Calculated properties

formula  space group  case  expt.  functional  remark  specific surface energy [J/m2]
β-germanium(IV) nitride  P63/m, hexagonal  (0001) surface plane, 6.2 Å slab  -  GGA-PBEsol  -  2.09
Ga2Al3P2As3  R3m  (11-20) surface, 5.9 Å film  -  GGA-PBEsol  -  0.86
trigonal InAl2As3  P3m1, trigonal  (11-20) surface plane, 4.2 Å slab  -  GGA-PBE  -  0.47
orthorhombic SnSiO4  C2221, orthorhombic  (110) surface plane, 15.3 Å slab  -  GGA-PBEsol  -  0.50
rutile titania  P42/mnm, tetragonal  (110) surface plane, 13.0 Å slab  TiO2 (rutile, P42/mnm): mean surface energy = 2.2 J/m² (calorimetry)  GGA-PBEsol  -  0.53
tetragonal titanium aluminide (TiAl)  P4/nmm, tetragonal  (100) surface plane, 5.6 Å slab  -  vdW-DF-cx  doubtful: it includes the strain energy of another functional's geometry  1.87
Sc2VN3  P-3m1  (10-10) surface, 5.3 Å film  -  r²SCAN+D3(BJ)  -  2.91
CrB-type nickel monoboride  -  (001) surface plane, 5.9 Å slab  -  PET-OMat-S (machine-learned potential)  -  2.41
monoclinic In2GaAlAs4  Cm, monoclinic  (010) surface plane, 6.2 Å slab  -  GGA-PBE  doubtful: it includes the strain energy of another functional's geometry  0.58
L12 ScAl3  Pm-3m  (111) surface, 7.1 Å film  -  GGA-PBEsol  -  1.42
CsCl-type CoSi  Pm-3m  (110) surface, 11.7 Å film  -  WC  doubtful: it includes the strain energy of another functional's geometry  1.05
orthorhombic NbMoAs2  Imm2, orthorhombic  (100) surface plane, 6.7 Å slab  -  DFT-LDA  -  2.29